{"formula": "LiN2", "sg": "R-3m", "case": "spin-orbit: if heavy", "xc": "isotropic Eliashberg theory in r2SCAN", "isotropic Eliashberg Tc (r2SCAN, SOC-corrected where applicable) [K]": 4.4}
{"formula": "ScZrMo2C4", "sg": "P-3m1", "case": "spin-orbit: if heavy", "xc": "isotropic Eliashberg theory in r2SCAN", "isotropic Eliashberg Tc (r2SCAN, SOC-corrected where applicable) [K]": 15.4}
{"formula": "Cu7Ag", "sg": "Pmmm", "xc": "isotropic Eliashberg theory in r2SCAN", "isotropic Eliashberg Tc (r2SCAN, SOC-corrected where applicable) [K]": 0.0}
{"formula": "ScTi4C5", "sg": "I4/m", "case": "spin-orbit: if heavy", "xc": "isotropic Eliashberg theory in r2SCAN", "isotropic Eliashberg Tc (r2SCAN, SOC-corrected where applicable) [K]": 0.0}
{"formula": "YScZrB6", "sg": "P6mm", "case": "spin-orbit: if heavy", "xc": "isotropic Eliashberg theory in r2SCAN", "isotropic Eliashberg Tc (r2SCAN, SOC-corrected where applicable) [K]": 0.1}
{"formula": "Sc2AsS", "sg": "R-3m", "case": "spin-orbit: if heavy", "xc": "isotropic Eliashberg theory in r2SCAN", "isotropic Eliashberg Tc (r2SCAN, SOC-corrected where applicable) [K]": 0.0}
{"formula": "HfTiN2", "sg": "R-3m", "case": "spin-orbit: if heavy", "xc": "Eliashberg theory (on r2SCAN's linear response, with PBEsol's spin-orbit correction)", "isotropic Eliashberg Tc (r2SCAN, SOC-corrected where applicable) [K]": 10.6, "anisotropic Eliashberg Tc (r2SCAN, with any spin-orbit correction) [K]": 11.5, "total EPC strength": 0.80, "logarithmic average phonon frequency ω_log [meV]": 26.8, "r2SCAN electronic specific heat coefficient γ, including any spin-orbit correction [mJ/(mol K²)]": 6.58, "intrinsic London penetration depth from r²SCAN, with any correction for spin-orbit coupling [nm]": 38}
{"formula": "Ti2VC3", "sg": "P63/mmc", "case": "spin-orbit: if heavy", "xc": "isotropic Eliashberg theory in r2SCAN", "isotropic Eliashberg Tc (r2SCAN, SOC-corrected where applicable) [K]": 32.0}
{"formula": "copper(II) sulfide", "sg": "R-3m", "case": "spin-orbit: if heavy", "xc": "isotropic Eliashberg theory in r2SCAN", "isotropic Eliashberg Tc (r2SCAN, SOC-corrected where applicable) [K]": 1.4}
{"formula": "YRe4Si2", "sg": "Cmmm", "case": "spin-orbit: if heavy", "xc": "Eliashberg theory (on r2SCAN's linear response, with PBEsol's spin-orbit correction)", "isotropic Eliashberg Tc (r2SCAN, SOC-corrected where applicable) [K]": 5.5, "anisotropic Eliashberg Tc (r2SCAN, with any spin-orbit correction) [K]": 6.0, "total EPC strength": 0.75, "logarithmic average phonon frequency ω_log in r2SCAN, including any spin-orbit correction [meV]": 16.2, "r2SCAN electronic specific heat coefficient γ, including any spin-orbit correction [mJ/(mol K²)]": 20.67, "intrinsic London penetration depth from r²SCAN, with any correction for spin-orbit coupling [nm]": 73}
{"formula": "Cs7Ag4", "sg": "C2/m", "case": "spin-orbit: if heavy", "xc": "isotropic Eliashberg theory in r2SCAN", "remark": "relaxed again to a volume 9% larger than its try's", "isotropic Eliashberg Tc (r2SCAN, SOC-corrected where applicable) [K]": 0.0}
{"formula": "MgN2", "sg": "R-3m", "case": "spin-orbit: if heavy", "xc": "isotropic Eliashberg theory in r2SCAN", "isotropic Eliashberg Tc (r2SCAN, SOC-corrected where applicable) [K]": 3.1}